{"formula": "SnWO5", "sg": "Pmn21", "case": "+2.4% uniaxial deformation along [001], cell otherwise fixed", "xc": "PET-OMAD-S (machine-learned potential)", "E(ε) − E(0) [meV atom⁻¹]": 5.019, "σ (uniaxial, tension positive) [GPa]": 4.580}